Calculated properties

Formula & Symmetry & Method & Total-energy difference E − E(ordered I-4) [meV/atom] \\
\hline
TiZrCaSrO6 & P-42_1m & MACE-MPA-0 (machine-learned potential) & 2.789 \\
ordered Sn0.25Ge0.625Si0.125 & Ama2 & PBE+D3 & 20.71 \\